Calculated properties

[DFT-PBEsol] W in Im-3m, Fe on W's site: local magnetic moment of the Fe defect atom along the cell's = 2.19 μB
[DFT-PBEsol] Al3Sc in No. 221, Fe on the Al site (Fe_{Al}): local magnetic moment of the Fe defect atom along the cell's = 1.89 μB
[RPBE] Ir in Fm-3m, Fe on Ir's site: local magnetic moment of the Fe defect atom along the cell's = 2.75 μB